Computed values

PBE+D3(BJ) predicts that Mo1 Re1 S4 [Pm] (+3% biaxial strain in the (001) plane) has a lattice constant a of 5.625 Å, a b-axis lattice constant of 3.208 Å, a c-axis lattice parameter of 6.151 Å, a mass density of 6.445 g/cc, a mean nearest-neighbour distance of 2.390 Å and a minimum first-shell distance around Mo of 2.401 Å.
DFT (PBEsol) gives Bi1 Ru1 Ti1 [P6̄2m] (at 2 GPa) a lattice constant a of 6.778 Å, a c-axis lattice parameter of 4.109 Å, a mass density of 10.91 g/cc, a mean nearest-neighbour distance of 2.707 Å and a mean bond length between the Ti site and its 15 nearest neighbours of 3.164 Å.
DFT (PBEsol) gives Al1 Ga1 Sb2 [P3m1] a lattice constant a of 4.329 Å, a c-axis lattice parameter of 7.136 Å, a mass density of 4.877 g/cc and a mean nearest-neighbour distance of 2.656 Å.
DFT (PBE) predicts that NiPd [P-3m1] (-0.75% uniaxial strain along [1-100]) has a lattice constant a of 2.681 Å, a c-axis lattice parameter of 8.538 Å, a mass density of 10.27 g/cc, a mean nearest-neighbour distance of 2.536 Å, a minimum first-shell distance around Pd of 2.637 Å and a longest Pd bond length in the first coordination shell of 2.857 Å.
DFT (PBEsol) predicts that Al1 In1 N3 Sc1 [Imm2] (-1.5% uniaxial strain along [001]) has a lattice constant a of 3.104 Å, a b-axis lattice constant of 4.498 Å, a c-axis lattice parameter of 9.163 Å, a mass density of 5.939 g/cc, a mean nearest-neighbour distance of 2.115 Å and a minimum first-shell distance around Sc of 2.133 Å.
DFT (PBEsol) predicts that Ag2 W3 [Fmmm] (+1.2% biaxial strain in the (100) plane) has a lattice constant a of 3.124 Å, a b-axis lattice constant of 4.496 Å, a c-axis lattice parameter of 23.12 Å, a mass density of 15.69 g/cc, a mean nearest-neighbour distance of 2.717 Å and a minimum first-shell distance around Ag of 2.738 Å.
r2SCAN meta-GGA gives Ga2 In2 Se1 Te3 [Pmm2] a lattice constant a of 4.197 Å, a b-axis lattice constant of 6.023 Å, a c-axis lattice parameter of 8.446 Å, a mass density of 6.462 g/cc, a mean nearest-neighbour distance of 2.916 Å and a minimum first-shell distance around Ga of 2.851 Å.
PBE+U gives K2Cr4O9 [P42/m] a lattice constant a of 5.780 Å and a c-axis lattice parameter of 14.44 Å.
DFT (PBEsol) predicts that N2 V1 W1 [Imm2] (+1% biaxial strain in the (010) plane) has a lattice constant a of 2.830 Å, a b-axis lattice constant of 5.448 Å, a c-axis lattice parameter of 4.881 Å, a mass density of 11.60 g/cc, a mean nearest-neighbour distance of 2.115 Å and a minimum first-shell distance around N of 2.113 Å.
DFT (PBEsol) predicts that HfTa4C2N3 [R3m] (at 8 GPa) has a lattice constant a of 3.106 Å, a mass density of 15.10 g/cc, a mean nearest-neighbour distance of 2.180 Å and a mean bond length between the Ta site and its 6 nearest neighbours of 2.192 Å.
DFT (PBEsol) gives Hg2 Se1 Te1 [R3m] (at 3 GPa) a lattice constant a of 4.395 Å, a c-axis lattice parameter of 21.54 Å, a mass density of 8.402 g/cc, a mean nearest-neighbour distance of 2.651 Å, a minimum first-shell distance around Hg of 2.606 Å and a longest Hg bond length in the first coordination shell of 2.768 Å.
DFT (PBE) gives Sc9WCo3P [P63/mmc] a lattice constant a of 8.475 Å and a c-axis lattice parameter of 8.392 Å.